Computed values

* bare Ir(111), surface Ir atom (bonded to 9 Ir, and to Si of the adsorbate; level with the adsorbate-free surface's top heavy atom; one of 2 alike) beside the adsorbed product of the step SiH2Cl* → SiH2* + Cl* (earlier: SiH2Cl2 dissociates at its bond to Cl), coverage 0.98 per nm²: r2SCAN on r2SCAN+rVV10 geometries (remark: one H had left the Si atom beforehand, which the equation doesn't show; the product may have lower forms) ground-state Bader charge of Ir -0.48 e, final-state partial charge on Ir from Bader analysis, including the charge of the core hole -0.58 e, highest minus lowest initial-state Ir 4f7/2 core-level shift (CLS) among like atoms 0.07 eV